RbZnAuS2 [Cmme] | r2SCAN + SOC | VB spin splitting: 0.00 meV | valence-band spin-splitting strength αv: 0.00 eV Å | conduction-electron spin splitting: 0.00 meV | linear spin-splitting coefficient of the conduction band: 0.00 eV Å